HSE run on monoclinic HfO2 (P21/c), Ti on Hf's site next to interstitial F, charge -2, spin 1/2, about C1 symmetry, nucleus: Hf with 7 O at 2.06 to 2.24 Å, 3.37 Å from the atom with the most spin (remark: hardly checked against measurements for such a metal; the isotropic part lacks core polarization) finished: principal component of A(¹⁷⁷Hf) with the smallest absolute value = 6.06 MHz, intermediate-magnitude principal value of the ¹⁷⁷Hf hyperfine tensor = 6.56 MHz, ¹⁷⁷Hf HFC principal value Aii (greatest in magnitude) = 6.73 MHz